HSE06-D3(BJ)//r²SCAN+rVV10 gives the reaction In(CH3)2* → InCH3* + CH3* (decomposition of an adsorbed fragment; the group's CH3 moves to a surface Ga atom that is three or more bonds from its site, and its In atom bonds to a surface As atom that is two bonds from its site) at two bonded surface atoms (Ga-CH3 and As-In(CH3)2) on otherwise uncovered (110) surface of GaAs (1.35 nm² cell) (remark: not checked against measurements; the surface rearranged as it relaxed) a reaction energy (to the product, at the best site found) of -0.09 eV.
HSE06-D3(BJ)//r²SCAN+rVV10 predicts that the reaction BH2* + H* → BH* + H2(g) (elimination from an adsorbed fragment; the group's H leaves with the other site's H) at two neighbouring atoms of a step's edge (Si-BH2 and Si-H) on otherwise H-saturated Si(001)(2×1) containing SB steps without rebonding (4.73 nm² cell) (remark: not checked against measurements) has a reaction energy (to the separated products, at the best site found) of 1.57 eV.
PBE0-D3(BJ) on r²SCAN+rVV10 geometries predicts that the reaction Si-O + H2 → Si-H + H-O of one molecule with one Si-O bond in amorphous Al2SiO5 (at one 1.57 Å bond picked for a low transition state, with the attacked Si bonded to 4 O, and the leaving O to 1 Si and 1 Al at an angle of 121° to the bond) (remark: the same calculation in r2SCAN+rVV10 missed its lab check on reaction energies; a learned potential made the glass; the search is unsure in glasses with a metal; the attacked bond doesn't fully break) has a reaction energy (from the free gas and the empty glass, negative if favourable) of 0.87 eV.
rev-vdW-DF2 on r²SCAN+rVV10 geometries gives the reaction Se-Se + H2O → Se-OH + H-Se of one molecule with one Se-Se bond in amorphous As2Se3 (at one 2.37 Å bond picked as typical, with the attacked Se bonded to 1 Se and 1 As, and the leaving Se to 1 Se and 1 As at an angle of 101° to the bond) (remark: the same calculation in r2SCAN+rVV10 missed its lab check on reaction energies; a learned potential made the glass) a reaction energy (from the free gas and the empty glass, negative if favourable) of 1.03 eV.
optB88-vdW//rev-vdW-DF2 predicts that the bond scission of adsorbed CHC(O)CC(O)O that gives CC(O)CC(O)O* and H* on iridium (100) (remark: not checked against measurements) has a reaction energy (each species adsorbed separately) of 0.29 eV.
RPBE//r²SCAN+rVV10 gives the reaction O-H* + In(EtCp) → O-In* + EtCpH (first ligand exchange) on hydroxylated bixbyite In₂O₃(111) surface with a bridging OH density of 3.4 nm⁻² (1.78 nm² cell) (remark: not checked against measurements) a reaction energy (from the separated reactants to the separated products) of 0.32 eV, a reaction energy (from the separated reactants to the separated products, at the best site found) of -0.10 eV, a reaction energy (from the separated reactants to the adsorbed products, before desorption) of 0.80 eV and a desorption energy of the gaseous product of -0.48 eV.
HSE06-D3(BJ)//r²SCAN+rVV10 gives the reaction O-H* + O-BCl2* → (O)2BCl* + HCl (later ligand exchange; following O-H* + BCl3 → O-BCl2* + HCl; the grafted B is bonded to one O of the surface) on hydroxylated α-Al2O3(0001), with 15.3 bridging OH per nm² (1.37 nm² cell) (remark: not checked against measurements) a reaction energy (to the separated products, at the best site found) of -0.10 eV.
r²SCAN+rVV10 predicts that the etch step (*As)2(*AsH)InF → the surface without it + InF(g) (InF leaving; once the site has reacted with 1 HF) on bare InAs(110) (1.57 nm² cell) (remark: not checked against measurements) has a reaction energy (to the separated products) of 2.54 eV and a desorption energy of the gaseous product of 1.06 eV.
rev-vdW-DF2//r²SCAN+rVV10 gives the reaction Ti(NMe2)3* → Ti(NMe2)2* + NMe2* (further dissociation; following Ti(NMe2)4 → Ti(NMe2)3* + NMe2*; the grafted Ti is bonded to three Al of the surface) on bare Al(111) (1.10 nm² cell) (remark: not checked against measurements; a structure isn't fully relaxed) a reaction energy of 0.70 eV.
r²SCAN+rVV10 predicts that the ligand transfer F* + Al(NMe2)3 → NMe2* + AlF(NMe2)2, which hands NMe2 to a top Li atom (originally bonded to 5 F) on LiF (100) (1.18 nm² cell) (remark: not checked against measurements; a surface atom is also pulled from its site; the product has a lower form) has a reaction energy (from the separated reactants to the separated products) of 2.77 eV and a desorption energy of the gaseous product of 2.07 eV.
RPBE//rev-vdW-DF2 gives CH₃CH₂I(ads) → CH₃CHI(ads) + H(ads) on Ru(0001) at a Cl precoverage of 5.9 nm⁻² (1.02 nm² cell) (remark: not checked against measurements) a reaction energy (each species adsorbed separately) of 0.92 eV.
r²SCAN+rVV10//rev-vdW-DF2 predicts that HCOOH* → COOH* + H* on Rh(111) with 1.3 hfac ligands per nm² preadsorbed (1.57 nm² cell, hfac: hexafluoroacetylacetonate) (remark: not checked against measurements; the slab's lower magnetic state isn't used) has a reaction energy (each species adsorbed separately) of -0.74 eV.